Task: estimate the DD-PBE0 on HSE06 geometries result for S on C's site next to a vacancy of Si in 4H-SiC [P63mc] (4H polytype, charge -1, spin 1/2, on the hexagonal site of C and the quasi-cubic site of Si, about C1 symmetry, nucleus: Si with 4 C at 1.85 to 1.89 Å, 1.85 Å from the atom with the most spin) (remark: the isotropic part lacks core polarization).
Answer: ²⁹Si isotropic hf coupling (A_xx + A_yy + A_zz)/3 28.9 MHz and b(²⁹Si) (A∥ = a + 2b) 1.24 MHz